Computed values

Calculations on conduction electrons in CN (Pnnm) with r2SCAN + spin-orbit coupling yield a Seebeck coefficient at 300 K (doping 1e+18 per cm³) of -623 μV/K, a Seebeck coefficient at 300 K (doping 1e+19 per cm³) of -425 μV/K, a Seebeck coefficient at 300 K (doping 1e+20 per cm³) of -229 μV/K and a Seebeck coefficient at 300 K (doping 1e+21 per cm³) of -67 μV/K.
With r2SCAN, we obtain for Mg₃SiO₄F₂ (Pnma) an electronic permittivity of 2.46, an ionic permittivity of 3.84, a refractive index of 1.57, a birefringence of 0.024, a reflectance below the gap of 0.049 and an electronic polarisability of 8.20 Å³ per formula unit. Measurements on it find a refractive index of 1.573 (norbergite, at 589 nm).
Calculations on SrZnSe₂O₈ (R3̄) with r2SCAN yield a highest phonon frequency of 918 cm-1, a highest longitudinal phonon frequency at gamma of 915 cm-1, a mean phonon frequency of 375 cm-1, a Debye temperature of the mean phonon frequency of 718 K, a widest phonon gap of 350 cm-1 and a zero point energy of 69.7 meV/atom.
Calculations on ZrS₃ (P2₁/m) (at 300 K) with r2SCAN+rVV10 yield a lattice thermal conductivity of 12 W/(m K), an isotopically pure lattice thermal conductivity of 12 W/(m K), a lattice thermal conductivity in 100 nm grains of 6.8 W/(m K), a lattice thermal diffusivity of 7.0 mm²/s, an isochoric heat capacity of 1.75 MJ/(m³ K) and a heat capacity weighted anharmonic linewidth percent of frequency of 1.1.